Calculated properties

Q: What does PBEsol+DMFT at 600 K with U = 4 eV and no U on the anions give for normal spinel zinc ferrite (u: 4.0, double counting: following, bands: pbesol, kelvin: 600, wavelength: 633)?
A: The band gap in the paramagnetic state (DMFT optics) is 1.8 eV, the DMFT reflectance at 633 nm is 17 %, the α(633 nm) from DMFT is 1.9 per μm, the photon energy at which an insulator's DMFT absorption coefficient reaches 5 μm⁻¹ is 2.2 eV and the DMFT solar absorptance of an insulating film 200 nm thick is 30 %.
In the lab, ZnFe2O4 (spinel, Fd-3m) shows an optical gap of 1.9 eV (indirect).

Task: estimate the r2SCAN+DMFT at 600 K with a fixed double counting result for fcc cobalt (double counting: fixed, bands: r2scan, kelvin: 600, wavelength: 5000).
Answer: band gap in the paramagnetic state (DMFT optics) 0.0 eV, DMFT reflectance at 5000 nm 94 %, α(5000 nm) from DMFT 58.0 per μm, ∫σ_DMFT(ω)dω/∫σ_band(ω)dω for ħω below 0.5 eV 74 %, DMFT solar absorptance of a flat surface 22.2 % and visible light transmittance of a 10 nm metal film (DMFT) 21 %
Measurements on Co (A1, Fm-3m) find a band gap of 0 eV (metallic, no gap).